First-principles data

| Crystal | Space group | Theory | Calculated electronic band gap [eV] |
|---|---|---|---|
| Tl₂CuMgScTe₄ | No. 160 | HSE06 hybrid DFT | 1.06 |
| TiF2 | P63/mmc | HSE06 hybrid DFT | 2.16 |
| AgSi₂P₃ | No. 36 | HSEsol | 1.71 |
| CrZrV2O6 | Ibca | HSE06 hybrid DFT | 1.19 |
| Sr₂Pb | No. 62 | HSE06 hybrid DFT | 0.26 |
| CdGa2SnN4 | Pmn21 | r2SCAN meta-GGA | 0.82 |
| Mg2GeS4 | Pnma | DD-r²SCANH with spin-orbit coupling | 4.10 |
| ScHfTi | No. 187 | r2SCAN meta-GGA | 0.00 |